We ran rVV10 on ZnSnO3 (space group C2/m) and found that its bulk modulus K is 58 GPa.
We ran PBEsol on CoNiIr<sub>4</sub> (space group P4/mmm, No. 123) and found that its bulk modulus K is 324 GPa.